[r2SCAN] trigonal trimagnesium diarsenide: calculated Kane energy of the transition across the least direct gap = 4.76 eV
[r2SCAN] RbVNF₃ (space group No. 99): calculated Kane energy of the transition across the least direct gap = 0.00 eV
[r2SCAN] MoSeBr (space group No. 216): calculated Kane energy of the transition across the least direct gap = 0.00 eV
[r2SCAN] Nb₂O₅ (niobia) (space group No. 141), gap: G0W0, wavelength: 589, thickness: 500: calculated Kane energy of the transition across the least direct gap = 0.00 eV
[r2SCAN] LiRaF₃ (space group No. 221), gap: HSE06, wavelength: 193, thickness: 500: calculated Kane energy of the transition across the least direct gap = 0.03 eV
[r²SCAN+rVV10] Mo₃Se₂S₄ (space group No. 189): calculated Kane energy of the transition across the least direct gap = 0.00 eV
[r²SCAN+rVV10] AlSnO₃ (space group No. 162): calculated Kane energy of the transition across the least direct gap = 3.47 eV
[r²SCAN+D4] Ge₄Te₃I₂ (space group No. 164): calculated Kane energy of the transition across the least direct gap = 8.75 eV, calculated height of the onset of absorption above the band gap = 0.02 eV